{"compound": "Al2BN3", "space_group": "P3m1, no. 156", "system": "under an applied pressure of 8 GPa", "method": "vdW-DF-cx", "remark": "doubtful", "electron effective mass m* [m₀]": 0.56}
{"compound": "ordered W0.25Mo0.75S0.25Se1.75", "system": "nanosheet, +1% in-plane biaxial strain", "method": "GFN1-xTB (tight binding)", "electron effective mass m* [m₀]": 0.57}